HSE06 predicts that chalcopyrite As2BeSi has an atomic volume of 19 Å³/atom.